Formula	Symmetry	Functional	Energy of mixing from SnSi4C5 and GeSi4C5 in the Cm structure [meV/atom]
SnGeSi8C10	P1	DFT-PBE	4.785